Calculated properties

Sc2SiS (space group Cmcm, orthorhombic) was studied in Boltzmann equation in r²SCAN+rVV10 (remark: without scattering by electrons; metallic, and in good metals electrons carry most of the heat; the lattice part leaves out scattering by electrons, so may be too high), where its electronic part of the thermal conductivity (WF law, r2SCAN, 300 K) equals 19.00 W/m-K, its highest-to-lowest directional ratio of lattice thermal conductivity κl at room temperature obtained by solving the BTE with r2SCAN force constants equals 2.03, its minimum principal component of κph(300 K) from the BTE at the r²SCAN level equals 11.06 W/m-K, its average lattice thermal conductivity at room temperature from the Boltzmann transport equation with r2SCAN equals 18.19 W/m-K and its r²SCAN+rVV10 κl,avg at room temperature and grain size d = 20 nm equals 6.53 W/m-K.
Within r2SCAN, the zirconium telluride ZrTe4 (space group P4/mcc, tetragonal) (remark: metallic, and in good metals electrons carry most of the heat) is found to have an electronic contribution to the thermal conductivity at room temperature (Wiedemann–Franz law) of 8.10 W/m-K, a Debye average elastic wave velocity (vm) of 2.11 km s⁻¹, a maximum speed of sound in any direction of 3.51 km s⁻¹, a minimum acoustic velocity v_min over all propagation directions of 1.58 km s⁻¹, a polycrystalline acoustic impedance of 19.2 MRayl and a Cahill minimum thermal conductivity κ_min at room temperature of 0.37 W/m-K.